Simulation summary

An O atom (bonded to 1 Ga and 3 Zn at 1.84 to 2.09 Å) (the lower in coupling of 2 such) in amorphous Ga-Zn mixed oxide with a molar Ga-to-Zn ratio of 1:2 (defect-free, melt-quenched sample 3) was studied in LAK on r2SCAN geometries (remark: such values missed their lab check; a learned potential made the glass; the sign means little, as η is near 1), where its ¹⁷O quadrupolar coupling constant C_Q equals 2.01 MHz.

Within HSE06, the yttrium–vacancy complex (Y$_\text{La}$–V$_\text{O}$) in hexagonal La$_{2}$O$_{3}$ (P-3m1, no. 164) (charge -1, spin 1/2, on the O site with 6 La at a mean 2.73 Å, about C1 symmetry, nucleus: Y with 6 O at 2.22 to 3.05 Å, part of the defect, 5.19 Å from the atom with the most spin) (remark: this charge is never the stable one; the defect's images may have set the spin's place) is found to have a net spin within the atom's Voronoi cell of 0.078 electrons, a net s-electron spin within the atom's projector augmented-wave sphere of 0.001 electrons, a p-orbital spin population in the atom's PAW sphere of 0.008 electrons, a N$_{d}$↑ − N$_{d}$↓ in the atom's PAW sphere of 0.049 electrons and a N$_{f}$↑ − N$_{f}$↓ in the atom's PAW sphere of 0.003 electrons.

an isolated Co adatom on Al(111) under 3% biaxial tensile strain was studied in RPBE (remark: not checked against measurements; the adatom is metastable, as it's lower once it enters or rearranges the surface; it's partly embedded in the top layer), where its E$_{d}$ (hopping, easiest direction) equals 0.499 eV and its exchange-mechanism migration barrier of the adatom at the surface equals 0.000 eV.

Within harmonic transition-state theory on optB88-vdW//rev-vdW-DF2, the reaction ScCp2Cl* → Sc(cyclo[CCHCHCHCH])CpCl* + H* on Al/Sc-terminated Al3Sc(111) precovered with 15.3 Al per nm² (2.03 nm² cell) (remark: the same calculation in rev-vdW-DF2 missed its lab check on clean surfaces' barriers; the surface itself rearranges; the layer rearranges into a higher form than its reference, and a lower one may exist; may be too fast, as any rise to the separated fragments isn't counted) is found to have a log10 of the forward rate coefficient in s⁻¹ at 200 °C of -2.2, a log10 of the forward rate coefficient in s⁻¹ at 300 °C of 0.4 and a log10 of the forward rate coefficient in s⁻¹ at 400 °C of 2.2.

The mean spectrum of 8 random O atoms in amorphous mixed oxide of indium, gallium and zinc in the atomic proportions 1:3:2 (pristine structure from quench run 7, 1 eV line broadening, absolute energy scale set by the measured peak of ZnO) was studied in LAK with a full core hole on r2SCAN geometries (remark: not checked against measurements; a learned potential made the glass), where its O K-edge σ$_{abs}$ at peak 1 of 2 equals 1.00 Mb and its oxygen K-edge photoabsorption cross section at peak 2 of 2 equals 0.88 Mb.

Within PBEsol, tetragonal (P42/nmc) HfO2 with Pr on 6.25% of the cation sites and compensating vacancies on 1.56% of the O sites (stress-free, one quasi-random Hf30Pr2O63 cell) (remark: not checked against measurements; the tetragonal cell is distorted, and is tetragonal only on average; 4f levels left out) is found to have a calculated E$_{g}$ (counting any defect levels) of 4.3 eV.

The reaction Mg-O + H2 → Mg-H + H-O of one molecule with one Mg-O bond in vitreous MgSiO$_{3}$ (reaction at one typical 2.03 Å bond, where the attacked Mg has 5 O ligands and the departing O binds 1 Si and 2 Mg at 121° and 124° to that bond) was studied in PBE0-D3(BJ) on r2SCAN+rVV10 geometries (remark: a learned potential made the glass), where its calculated HOMO–LUMO gap at Γ of the initial molecule-free cell equals 6.20 eV, its calculated E$_{g}$(Γ) of the cell in the reactant complex equals 6.24 eV, its calculated supercell bandgap at the Γ point in the transition state equals 5.63 eV and its calculated supercell band gap at Γ in the product state equals 5.57 eV.

The carbon–calcium complex (C$_\text{O}$–Ca$_\text{Hf}$) in monoclinic HfO$_{2}$ (P2$_{1}$/c, no. 14) (charge 0, spin 1, on the O site with 3 Hf at a mean 2.08 Å, about C1 symmetry, nucleus: Ca with 6 O at 2.16 to 2.36 Å and 1 C at 2.42 Å, part of the defect, 2.42 Å from the atom with the most spin) was studied in DD-PBE0 on HSE06 geometries (remark: the isotropic part lacks core polarization), where its ⁴³Ca Fermi-contact hyperfine constant equals 0.22 MHz and its anisotropic ⁴³Ca hyperfine constant b (A∥ = a + 2b) equals -1.17 MHz.